Calculated properties

MS-B86bl gives Hf2Mo3Pt in R-3m a volume of 17.5 Å³/atom.
r²SCAN0+SOC gives BaTaBiO6 in P312 a volume of 16.3 Å³/atom.